First-principles data

crystal, space group, case, functional, "electronic density of states at the Fermi energy, N(E_F) [states/(eV atom)]"
Ta, Im-3m, "ruthenium atoms randomly occupying tantalum lattice sites, concentration of 6.0 per 100 host sites", LDA on PBEsol geometries, 1.1
W, Im-3m, "antimony atoms randomly occupying tungsten lattice sites, concentration of 12.0 per 100 host sites", LDA on PBEsol geometries, 0.47
CuAl₂, I4/mcm, "cobalt atoms randomly occupying copper lattice sites, c = 2.9/100 per lattice site, or 9% relative to Cu sites only", LDA on PBEsol geometries, 0.37
HfN, Fm-3m, "suspended 1.02 nm diameter [100]-oriented nanowire, 32 atoms per unit cell, composition Hf₁₆N₁₆", PBEsol + non-self-consistent spin-orbit coupling on rescaled r2SCAN geometries, 0.596